* HgZn3S3Te in No. 156: QSGW calculated energy gap 1.3 eV
* AlB2-type CaSi2, pressurized to 5 GPa: DFT-LDA lowest ω_opt(Γ) (< 0 if imaginary) -42.69 1/cm
* Y2ScAl6 in P6/mmm: HSE06 hybrid DFT calculated energy gap 0.0 eV
* L21 MnPd2In, pressurized to 2.5 GPa: DFT-LDA mean atomic volume 15 Å3/atom
* arsenopyrite-type RuSbS: PET-OMat-S (machine-learned potential) κl,avg (300 K) 21.49 W m-1 K-1, isotopically pure lattice thermal conductivity κ_pure at 300 K, averaged over x, y and z 22.17 W m-1 K-1
* In3AlN4 in No. 160: r2SCAN meta-GGA lowest ω_opt(Γ) (< 0 if imaginary) 64.73 1/cm
* KFe2IO6 in No. 146: r2SCAN meta-GGA lowest ω_opt(Γ) (< 0 if imaginary) 97.85 1/cm
* LuRhF6 in No. 148: DFT (PBEsol) enthalpy of formation -2.7 eV per atom
* Ca3Ag2Zn in No. 65: DFT (PBEsol) mean atomic volume 24 Å3/atom
* IrCo2GeSi2 in No. 99: HSE06 hybrid DFT calculated energy gap 0.0 eV
* L12 CrNi3 in Pm-3m, +2% uniaxial strain along [001]: r2SCAN meta-GGA lowest ω_opt(Γ) (< 0 if imaginary) 211.6 1/cm
* Y2ZnIn in No. 123, +2.4% [001] uniaxial strain: HISS lowest ω_opt(Γ) (< 0 if imaginary) 104.5 1/cm
* Zr3AgZn2 in No. 123: HSE06 hybrid DFT N(E) within ~0.2 eV of EF 0.489 states/eV per atom, shear modulus (VRH average) 39.97 GPa, polycrystalline Young's modulus (Hill) 107.0 GPa, C11 136.1 GPa, C12 95.38 GPa, C13 98.13 GPa
* LaYCu2O4 in No. 164, 1:1 superlattice: DFT (PBEsol) mean atomic volume 16 Å3/atom
* NaCd2GaS4 in No. 121: rev-vdW-DF2 enthalpy of formation -0.9 eV per atom
* Nb2TeSe3 in P3m1: DFT-LDA mean atomic volume 21 Å3/atom
* CoAuBi3 in No. 11, +2% biaxial strain parallel to (001), zero out-of-plane strain: r2SCAN meta-GGA mean distance to the closest neighbouring atom 2.754 Å, shortest bond length from Bi to its first coordination sphere 2.687 Å, distance from bismuth to the furthest atom in its first coordination sphere 3.065 Å
* InAlB2N4 in No. 6, -1.5% [001] uniaxial strain: revPBE0 calculated energy gap 4.4 eV
* MgH4O2BrCl in Cm: HSE06 hybrid DFT enthalpy of formation -1.4 eV per atom
* rock-salt TiC in No. 225: HSE06 hybrid DFT N(E) within ~0.2 eV of EF 0.096 states/eV per atom
* Ag2ZnSiO4 in No. 121: B3PW91 calculated energy gap 2.4 eV
* GeSi3 in No. 160: HSE06 hybrid DFT calculated lowest direct bandgap 1.859 eV
* LuFCl2 in No. 15, pressurized to 8 GPa: DFT (PBEsol) lowest ω_opt(Γ) (< 0 if imaginary) 93.73 1/cm, average high-frequency dielectric constant 3.857, n∞ (orientational average) 1.964
* Ba3Sc2Cu2O5S2 in No. 139: DFT (PBEsol) lowest ω_opt(Γ) (< 0 if imaginary) 41.64 1/cm